DFT results

Task: estimate the PBEsol+DMFT result for Ca2RuGa (R3m).
Answer: maximum long-time d-shell magnetic moment in the paramagnetic phase 0.089 μB, max. instantaneous d moment 1.358 μB and quasiparticle mass renormalization 1.081

Task: estimate the PBEsol+DMFT result for the (100) face of tetragonal SrMnSi (P4/nmm) (7.9 Å film).
Answer: maximum long-time d-shell magnetic moment in the paramagnetic phase 2.360 μB and max. instantaneous d moment 2.810 μB

Q: What does PBEsol+DMFT give for iridium substituting for cobalt (site 3 of 4) in trigonal Ta$_3$NbCo$_8$ (P3m1) (1 in 24)?
A: The maximum long-time d-shell magnetic moment in the paramagnetic phase is 0.299 μB and the max. instantaneous d moment is 1.748 μB.

Task: estimate the PBEsol+DMFT result for tetragonal Hf$_2$CrSi$_2$ (P4/mbm).
Answer: maximum long-time d-shell magnetic moment in the paramagnetic phase 0.581 μB, max. instantaneous d moment 2.067 μB and quasiparticle mass renormalization 1.355

Task: estimate the PBEsol+DMFT result for the (0001) face of D019 Ni$_3$In (6.2 Å film).
Answer: maximum long-time d-shell magnetic moment in the paramagnetic phase 0.307 μB, max. instantaneous d moment 1.009 μB and quasiparticle mass renormalization 2.228

Q: What does PBEsol+DMFT give for orthorhombic La$_2$FeNiGe$_4$ (Amm2)?
A: The maximum long-time d-shell magnetic moment in the paramagnetic phase is 1.254 μB and the max. instantaneous d moment is 2.048 μB.

Task: estimate the PBEsol+DMFT result for orthorhombic CaTi$_2$O$_4$ (Cmcm).
Answer: maximum long-time d-shell magnetic moment in the paramagnetic phase 0.223 μB and max. instantaneous d moment 1.336 μB

Task: estimate the PBEsol+DMFT result for a neutral Ti vacancy (site 2 of 2) in NbWTi2O8 (Cmm2) (24-atom cell).
Answer: maximum long-time d-shell magnetic moment in the paramagnetic phase 0.191 μB and max. instantaneous d moment 1.389 μB